Calculated properties

tetragonal CsAlO2 (I4_1/amd); r²SCAN; density: 3.95 g/cm³; energy above competing phases: 122 meV/atom; cohesive energy: 5.14 eV/atom
rhombohedral ZnNi3F8 (R-3); r2SCAN+U; density: 5.32 g/cm³; energy above competing phases: 39 meV/atom
tetragonal Cu14CoGa5S20 (I-4); r²SCAN; density: 4.48 g/cm³; energy above competing phases: 8 meV/atom; cohesive energy: 3.83 eV/atom; states at Fermi level: 0.64 per eV per atom
Cu2ZnGeSe4 (I-4); r²SCAN; density: 5.54 g/cm³; energy above competing phases: 3 meV/atom; cohesive energy: 3.35 eV/atom; vs lab value: Cu2ZnGeSe4 (tetragonal stannite, I-42m): density 5.5 g/cm³ (observed)
triclinic SrOs3RhB4 (P-1); r²SCAN; density: 11.56 g/cm³; energy above competing phases: 34 meV/atom; cohesive energy: 6.58 eV/atom; states at Fermi level: 0.51 per eV per atom
triclinic Na4CaFe3(PO4)4 (P-1); r2SCAN+U; density: 3.52 g/cm³; energy above competing phases: 7 meV/atom
α-PbO2-type SnO2 (Pbcn); r²SCAN; density: 7.03 g/cm³; energy above competing phases: 17 meV/atom; cohesive energy: 4.83 eV/atom; vs lab value: SnO2 (tetragonal, P42/mnm): density 7 g/cm³, cohesive energy 1370 kJ/mol (atomization energy at 0 K)
CaAgBi (P63mc); r2SCAN+rVV10; density: 7.57 g/cm³; energy above competing phases: -25 meV/atom; cohesive energy: 3.29 eV/atom
Cs3NaAg2Si3Te9 (P213); r2SCAN+rVV10; density: 4.47 g/cm³; energy above competing phases: 66 meV/atom; cohesive energy: 3.12 eV/atom
BaNbO3 (R-3m); r2SCAN+rVV10; density: 6.19 g/cm³; energy above competing phases: 223 meV/atom; cohesive energy: 6.48 eV/atom; states at Fermi level: 0.16 per eV per atom
cubic ordered Ba0.5Sr0.5O (Fd-3m); r2SCAN+rVV10; density: 5.63 g/cm³; energy above competing phases: 23 meV/atom; cohesive energy: 5.36 eV/atom
tetragonal BeSnSb2 (P-4m2); r2SCAN+rVV10; density: 5.50 g/cm³; energy above competing phases: 13 meV/atom; cohesive energy: 3.25 eV/atom; states at Fermi level: 0.03 per eV per atom
Cs2AuH2I (P4/mmm); r2SCAN+rVV10; density: 5.35 g/cm³; energy above competing phases: 29 meV/atom; cohesive energy: 2.69 eV/atom
AlB2-type WB2 (P6/mmm), no spin; r²SCAN; density: 13.00 g/cm³; cohesive energy: 6.83 eV/atom; states at Fermi level: 0.429 per eV per atom; vs lab value: WB2 (hexagonal): density 12.75 g/cm³
hexagonal MgNi3Rh3P4 (P-6m2); r²SCAN; density: 7.49 g/cm³; energy above competing phases: 34 meV/atom; cohesive energy: 4.83 eV/atom; states at Fermi level: 0.39 per eV per atom
trigonal KY2CuO4 (P-3m1); r²SCAN; density: 4.57 g/cm³; energy above competing phases: 28 meV/atom; cohesive energy: 5.84 eV/atom